Simulation summary

Within r2SCAN+rVV10, the Tl2Pb2Te3(201) surface [C2/c, #15] is found to have a surface energy of 0.3 J m-2.
Within r2SCAN+rVV10, the chalcopyrite magnesium germanium phosphide(102) surface is found to have a surface energy of 0.9 J m-2.
Within DFT (r2SCAN), the (110) surface of PrRh2Zn4 [P42/mnm] is found to have a surface energy of 1.2 J m-2.
the Na6GaAs3(010) surface [P-1, #2] was studied in r2SCAN+rVV10, where its surface energy equals 0.5 J m-2.